Si: silicon with 1 Cu and 1 Li added, in charge state +1, structure d0e932 | PBEsol | E − E_initial: -2.48 eV